crystal & system & functional & remark & dissociation energy at 0 K [eV] \\
\hline
the gas-phase dissociation TeOCl⁺ → TeCl⁺ + O & - & ωB97M-V//ωB97X-D3(BJ) & not checked against measurements & 3.14 \\
dissociation of RuHCl⁻ into RuCl⁻ and H in the gas phase & - & ωB97M-V//ωB97X-D3(BJ) & not checked against measurements & 3.37 \\
gas-phase dissociation CH3CO⁺ → CMe + O⁺ & parent molecule: acetyl radical & ωB97M-V//ωB97X-D3(BJ) & not checked against measurements & 14.67 \\
gas-phase dissociation HfCl2(OtBu)⁻ → HfCl(OtBu)⁻ + Cl & - & ωB97M-V//ωB97X-D3(BJ) & not checked against measurements & 5.29 \\